## HfZrS2Te2, titanium replacing hafnium in a sheet, site fraction 1/6
HSE results
remark: doubtful: it includes the strain energy of another functional's geometry
ΔE_sub: 0.7 eV